First-principles data

1. rearranged form of amorphous SiO2 with free OH, then modified (added HF: 5.5 per nm²), recoil ejection of H from the surface, kick along the outward normal to the H atom and not to its ligands, which has 1 H-F bond to the surface or its ligands and lies 2.42 Å below the highest atom, 1.45 nm² cell at 0 K: PBEsol on r2SCAN geometries (remark: not checked against measurements; a learned potential made the glass) neutral H removal energy at frozen geometry 6.22 eV
2. pristine Si(100) in the p(2×2) buckled-dimer reconstruction after an uptake of 5.1 H atoms nm⁻², recoil ejection of H from the surface, H recoil perpendicular to and away from the surface, outermost site, 1 H–Si surface bond, cell area 1.18 nm², 0 K: PBEsol on r2SCAN geometries (remark: the same calculation in r2SCAN missed its lab check on differences between elements' cohesive energies) neutral H removal energy at frozen geometry 3.51 eV
3. monolayer of MoS2 to which 5.7 O per nm² have been added, recoil ejection of S from the surface, kick along the outward normal to the S atom, which has 2 S-Mo and 1 S-S bonds to the surface and lies 4.55 Å below the highest atom, 1.40 nm² cell at 0 K: DFT (r2SCAN) (remark: not checked against measurements) neutral S removal energy at frozen geometry 4.91 eV
4. (110)-oriented tungsten with 4.7 × 10¹⁴ fluorine atoms/cm² added to its bare surface, recoil ejection of W from the surface, W launched straight out along the surface normal, 10×W-W + 1×W-F bonds, 1.59 Å under the highest atom, A = 0.85 nm², T = 0 K: DFT (r2SCAN) (remark: this method missed its lab check on differences between elements' cohesive energies; the free atom's calculated spin isn't the real one's) neutral W removal energy at frozen geometry 9.47 eV
5. TiN(100) slab, bare before N was replaced by 3 Cl at 2.8 per nm², recoil ejection of Ti from the surface, outward normal kick, Ti site with 1 Ti-N and 4 Ti-Cl bonds to the surface, 0.48 Å down from the uppermost atom, 0.71 nm² surface cell at 0 K: r2SCAN+rVV10 on r2SCAN geometries (remark: not checked against measurements; the free atom's calculated spin isn't the real one's) neutral Ti removal energy at frozen geometry 10.07 eV
6. clean MgO(100), recoil ejection of O from the surface, kicked atom O, the highest in the slab, with 5 O-Mg bonds to the surface, launched at 50° to the outward surface normal, azimuth random among open directions, cell area 1.41 nm², 0 K: PBEsol on r2SCAN geometries (remark: not checked against measurements) neutral O removal energy at frozen geometry 9.54 eV
7. Si0.5Ge0.5(100)-(2×1), with one H on each dimer atom, then modified (added HCl: 3.3 per nm²), recoil ejection of GeHSiCl3 from the surface, kick along the outward normal to the group GeHSiCl3 as a whole, which has 1 Ge-Ge and 1 Ge-Si bonds to the surface and whose Ge lies 3.46 Å below the highest atom, 1.22 nm² cell at 0 K: HSE06 on r2SCAN geometries (remark: not checked against measurements) unrelaxed removal energy of neutral GeHSiCl3 (all atoms fixed) 4.18 eV
8. (0001)-oriented ruthenium with 5.3 × 10¹⁴ oxygen atoms/cm² added to its bare surface, recoil ejection of Ru from the surface, Ru launched straight out along the surface normal, 9×Ru-Ru + 2×Ru-O bonds, 1.21 Å under the highest atom, A = 0.76 nm², T = 0 K: DFT (r2SCAN) (remark: this method missed its lab check on differences between elements' cohesive energies) neutral Ru removal energy at frozen geometry 8.72 eV
9. AlN(0001), with NH2 on three in four of the top Al atoms and NH3 on the rest, recoil ejection of Al(NH2) from the surface, kick along the outward normal to the group Al(NH2) as a whole, which has 3 Al-N bonds to the surface and whose Al lies 2.42 Å below the highest atom, 1.00 nm² cell at 0 K: DFT (r2SCAN) (remark: not checked against measurements) unrelaxed removal energy of neutral Al(NH2) (all atoms fixed) 9.73 eV
10. (111)-oriented copper with 4.6 × 10¹⁴ iodine atoms/cm² added to its bare surface, recoil ejection of I from the surface, topmost I, bonded to 3 Cu atoms of the slab, initial velocity along the outward normal, 0.66 nm² supercell, T = 0 K: r2SCAN+rVV10 on r2SCAN geometries (remark: the same calculation in r2SCAN missed its lab check on differences between elements' cohesive energies) neutral I removal energy at frozen geometry 3.14 eV
11. rearranged form of bare monoclinic HfO2(001), then modified (O replaced by 2 F: 0.9 per nm²), recoil ejection of F from the surface, kick along the outward normal to the F atom, which has 2 F-Hf bonds to the surface and is outermost, 1.06 nm² cell at 0 K: HSE06 on r2SCAN geometries (remark: not checked against measurements) neutral F removal energy at frozen geometry 7.16 eV
12. bare C54-TiSi2(001), recoil ejection of Si from the surface, kick 25° from the outward normal at a random open azimuth to the Si atom, which has 4 Si-Ti and 3 Si-Si bonds to the surface and is outermost, 1.57 nm² cell at 0 K: r2SCAN+rVV10 on r2SCAN geometries (remark: not checked against measurements) neutral Si removal energy at frozen geometry 5.64 eV
13. fluorinated bixbyite In2O3(111), with 10.1 F per nm², recoil ejection of F from the surface, kick along the outward normal to the F atom, which has 2 F-In bonds to the surface and lies 0.39 Å below the highest atom, 1.78 nm² cell at 0 K: PBEsol on r2SCAN geometries (remark: not checked against measurements) neutral F removal energy at frozen geometry 5.13 eV
14. bare non-crystalline InGaZnO4, recoil ejection of O from the surface, outward normal kick, O site with 1 O-Zn and 2 O-Ga bonds to the surface, 0.90 Å down from the uppermost atom, 1.16 nm² surface cell at 0 K: HSE06 on r2SCAN geometries (remark: not checked against measurements; a learned potential made the glass) neutral O removal energy at frozen geometry 7.12 eV
15. clean HfN(100), recoil ejection of Hf from the surface, Hf bonded to 5 N atoms of the slab and 0.14 Å lower than the highest atom, initial velocity along the outward normal, 0.82 nm² supercell, T = 0 K: r2SCAN+rVV10 on r2SCAN geometries (remark: not checked against measurements) neutral Hf removal energy at frozen geometry 9.90 eV
16. initially bare Ge(100), with buckled dimers (p(2×2)), then modified (added Cl: 3.1 per nm²), recoil ejection of GeCl from the surface, kick along the outward normal to the group GeCl as a whole, which has 3 Ge-Ge bonds to the surface and whose Ge lies 2.03 Å below the highest atom, 1.28 nm² cell at 0 K: HSE06 on r2SCAN geometries (remark: the same calculation in r2SCAN missed its lab check on differences between elements' cohesive energies) unrelaxed removal energy of neutral GeCl (all atoms fixed) 4.84 eV
17. (110)-oriented molybdenum with 28.6 × 10¹⁴ hydrogen atoms/cm² added to its bare surface, recoil ejection of H from the surface, H recoil perpendicular to and away from the surface, outermost site, 1 H–Mo surface bond, cell area 0.84 nm², 0 K: DFT (r2SCAN) (remark: this method missed its lab check on differences between elements' cohesive energies) neutral H removal energy at frozen geometry 2.72 eV
18. rearranged form of fluorinated wurtzite ZnO(10-10), with F, recoil ejection of F from the surface, topmost F, bonded to 2 Zn atoms of the slab, initial velocity along the outward normal, 1.34 nm² supercell, T = 0 K: HSE06 on r2SCAN geometries (remark: not checked against measurements) neutral F removal energy at frozen geometry 5.47 eV
19. clean NiAl(110), recoil ejection of Ni from the surface, Ni launched straight out along the surface normal, 4×Ni-Ni + 6×Ni-Al bonds, 0.17 Å under the highest atom, A = 0.92 nm², T = 0 K: RPBE on r2SCAN geometries (remark: not checked against measurements) neutral Ni removal energy at frozen geometry 5.38 eV
20. OH-terminated a-Al2O3, reconstructed, then dosed with HCl at 5.4 nm⁻², recoil ejection of AlCl3 from the surface, whole AlCl3 group kicked along the outward surface normal, 1 Al–O bond to the surface, group's Al atom 1.57 Å below the topmost atom, 1.11 nm² cell, 0 K: r2SCAN+rVV10 on r2SCAN geometries (remark: not checked against measurements; a learned potential made the glass) unrelaxed removal energy of neutral AlCl3 (all atoms fixed) 4.88 eV
21. β-Si3N4(0001) with F and NH coverages of 6.0 and 6.0 nm⁻², recoil ejection of H from the surface, kick 50° from the outward normal at a random open azimuth to the H atom, which has 1 H-N bond to the surface and lies 0.45 Å below the highest atom, 1.50 nm² cell at 0 K: HSE06 on r2SCAN geometries (remark: not checked against measurements) neutral H removal energy at frozen geometry 5.13 eV